{"formula": "rhombohedral BaTiO3", "sg": "R3m", "case": "In substituting for Ti, 25% In", "xc": "DFT-PBEsol", "remark": "doubtful", "total spin moment per cell [Bohr magnetons]": 0.250, "largest on-site spin moment [Bohr magnetons]": 0.022}
{"formula": "GeSi11", "sg": "P3m1", "case": "Al substituting for Ge, 1 in 4", "xc": "DFT (LDA)", "remark": "doubtful: the moment doesn't fit the electron count, so bands are partly filled on this k-mesh", "total spin moment per cell [Bohr magnetons]": 0.555, "largest on-site spin moment [Bohr magnetons]": 0.032}